Simulation summary

* cubic VMo3 in Fm-3m: HSE06 (remark: without LO-TO splitting) highest Γ-point phonon frequency 293 cm^-1
* tetragonal NaPN2 in I-42d, keeping the CuPN2 lattice: GAM lowest ω_opt(Γ) (< 0 if imaginary) 205.8 cm^-1, mean clamped-ion dielectric constant 3.835, long-wavelength index of refraction (isotropic average) 1.958, extraordinary minus ordinary refractive index 0.085